Within r²SCAN+rVV10, C7H13N3O3 in P21 is found to have a b-axis hole effective mass of 11 mₑ. Tl3AgTe2 in P21/c was studied in r²SCAN+rVV10, where its valence-band hole effective mass at an angle of 17° to the reciprocal axis a* equals 0.52 mₑ, its mh* (17° from c) equals 0.57 mₑ and its b-axis hole effective mass equals 1.4 mₑ.